{"formula": "ligand-exchange intermediate for BBr₃(g) + BCl₃(g) → BBr₂Cl(g) + BBrCl₂(g)", "case": "total spin 0, having both the existing and the new bonds", "xc": "ωB97X-D3(BJ)", "B–Br distance (bond broken in the reaction) [Å]": 2.11, "B-Br Mayer bond order (bond broken by the reaction)": 0.82, "B–Cl distance (bond broken in the reaction) [Å]": 1.97, "B-Cl Mayer bond order (bond broken by the reaction)": 0.78, "B–Cl separation for the bond created by the reaction [Å]": 1.95, "Mayer bond order of the new B–Cl bond made by the reaction": 0.81}
{"formula": "the transition state of the gas-phase protolysis BBr2OCH3 + CH3OH → BBr(OCH3)2 + HBr", "case": "singlet path", "xc": "ωB97X-D3(BJ)", "interatomic distance R(B-Br) of the cleaving bond [Å]": 2.62, "MBO(B–Br) for the breaking bond": 0.43, "interatomic distance R(H-O) of the cleaving bond [Å]": 1.09, "MBO(H–O) for the breaking bond": 0.59, "r_B–O (forming bond) [Å]": 1.49, "forming-bond B-O Mayer BO": 0.93}